## Bi2TbO4I in #123
r²SCAN results
shear modulus: 41.4 GPa
Young's modulus: 105 GPa
Poisson ratio: 0.26
density: 8.58 g/cm³
hydrostatic bulk modulus: 66.0 GPa
universal anisotropy index: 1.3

## In2Sr4Ba in #166
r²SCAN results
mean Bader charge (Ba): 0.90 e
mean Bader charge (Sr): 1.17 e
mean Bader charge (In): -2.80 e

## InY3Na4O8 in #166
r²SCAN shifted to the HSE06 gap results
refractive index at long wavelengths: 1.82
electronic permittivity: 3.31
refractive index at 589 nm: 1.85
birefringence at long wavelengths: 0.084
birefringence at 589 nm: 0.091
Abbe number: 37

## Tl3Y2NpTe6 in C2/m
r²SCAN+rVV10 results
volume: 34.7 Å³ per atom

## Mo3VNb in #63
r²SCAN results
volume: 15.5 Å³ per atom

## Hg2K3SbO6 in #12
r²SCAN results
energy of formation: -1.30 eV per atom

## BPS4 (boron thiophosphate) in #23
r²SCAN+rVV10 results
bulk modulus: 20 GPa

## Fe2NiBr6Cl2 in #147
r²SCAN+U+rVV10 results
electron mass (in the ab plane): 7.1 m_e
electron mass (along c): 38 m_e

## Ir2Ni2V in #12
r²SCAN results
net moment: 0.14 μB per atom

## InAg2Sr2 in #15
r²SCAN results
elastic constant (C46): 1.4 GPa

## PbK6F8 in #148
r²SCAN results
energy of formation: -2.80 eV per atom

## Ga2BaAs2 in #14
r²SCAN+rVV10 results
bulk over shear modulus: 1.62
longitudinal sound speed: 3.85 km/s
transverse sound speed: 2.24 km/s
mean sound speed: 2.48 km/s
Debye temperature: 251 K
minimum lattice thermal conductivity: 0.54 W/(m K)

## InY6Ge2Se3 in #12
r²SCAN+rVV10 results
volume: 25.3 Å³ per atom

## Pd3ScSr2As4 in #115
r²SCAN results
resistivity times mean free path along worst axis: 104 ×10⁻¹⁶ Ω m²

## ZnCa3Sr in #8
r²SCAN results
electrons per atom (filled shells, Zn 3d): 10
band centre from the Fermi level (filled shells, Zn 3d): -7.22 eV

## TlTbTe2 in R-3m
r²SCAN+rVV10 results
hole mass (in the ab plane): 0.26 m_e
hole mass (along c): 0.16 m_e

## Y3SiS2 in Immm
r²SCAN results
states at the Fermi level: 0.26 per eV per atom

## ZnCrO3 in C2/c
r²SCAN+U results
bulk over shear modulus: 3.06
longitudinal sound speed: 6.99 km/s
transverse sound speed: 3.34 km/s
mean sound speed: 3.75 km/s
Debye temperature: 510 K
minimum lattice thermal conductivity: 1.6 W/(m K)

## MnCN2 in R-3m
r²SCAN results
mean Bader charge (Mn): 1.50 e
mean Bader charge (C): 1.75 e
mean Bader charge (N): -1.62 e

## Sn2Ti6As in #189
r²SCAN results
energy of formation: -0.57 eV per atom

## NiFeZrSc in #216
r²SCAN results
volume: 16.0 Å³ per atom

## MgSm2Ge2 in #127
r²SCAN results
states at the Fermi level: 0.30 per eV per atom

## Sr2AgHfS5 in Cmc21
r²SCAN results
bulk modulus: 51 GPa

## LiCrCO7S in #4
r²SCAN+U shifted to the HSE06 gap results
refractive index at long wavelengths: 1.59
electronic permittivity: 2.51
refractive index at 589 nm: 1.60
birefringence at long wavelengths: 0.130
birefringence at 589 nm: 0.140
Abbe number: 44